Calculations on Si on C's site next to interstitial O in 4H-SiC in P63mc (on the quasi-cubic site of C, net spin 1 μB at charge +1 and 0 μB at charge 0) with HISS + one-dimensional multiphonon theory with HSE06 coupling (remark: one charge is never the lowest (negative U); from an extrapolated curve; depends on where the coupling is taken; such values missed their lab check badly, and real capture can be far faster) yield a σp (direct multiphonon, 300 K, q = 0) of 1.2e-15 cm².